{"formula": "Pb4SnS4Se", "sg": "Imm2", "case": "(010) surface, 5.9 Å film", "xc": "r2SCAN meta-GGA", "electron affinity [eV]": 2.76}
{"formula": "Ca5MnP4", "sg": "Cm", "case": "(010) surface, 6.1 Å film", "xc": "HSE06 hybrid DFT", "remark": "not the ground state", "electron affinity [eV]": 3.02}
{"formula": "CsBr3", "sg": "Pnma", "case": "(010) surface, 13.1 Å film", "xc": "r2SCAN meta-GGA", "electron affinity [eV]": 3.85}
{"formula": "In3Ga2AsSb4", "sg": "Cm", "case": "(010) surface, 6.7 Å film", "xc": "HSE06 hybrid DFT", "electron affinity [eV]": 4.33}
{"formula": "SnTeS4", "case": "2D sheet", "xc": "r2SCAN meta-GGA", "electron affinity [eV]": 5.11}
{"formula": "Ca2CuF8", "sg": "C2/m", "case": "(100) surface, 8.9 Å film", "xc": "GAM", "electron affinity [eV]": 6.98}
{"formula": "RbScO2", "case": "(110) film, about 10 Å thick (on the ordered crystal's own axes), with K for the outermost Rb", "xc": "DFT (PBEsol)", "electron affinity [eV]": 1.61}
{"formula": "CdZn4S2Se3", "sg": "R3m", "case": "(11-20) surface, 6.0 Å film", "xc": "mBEEF", "electron affinity [eV]": 3.77}
{"formula": "BaIrPtO6", "sg": "P312", "case": "(11-20) surface, 10.6 Å film", "xc": "r2SCAN meta-GGA", "electron affinity [eV]": 5.45}
{"formula": "LaZnPO", "sg": "P4/nmm", "case": "(101) surface, 3.6 Å film", "xc": "r2SCAN meta-GGA", "electron affinity [eV]": 1.96}
{"formula": "Fr2VOF5", "sg": "I4mm", "case": "(100) surface, 12.7 Å film", "xc": "r2SCAN+rVV10", "electron affinity [eV]": 4.56}
{"formula": "In3GaTe2Se2", "case": "2D sheet", "xc": "HSE06 hybrid DFT", "remark": "doubtful", "electron affinity [eV]": 4.17}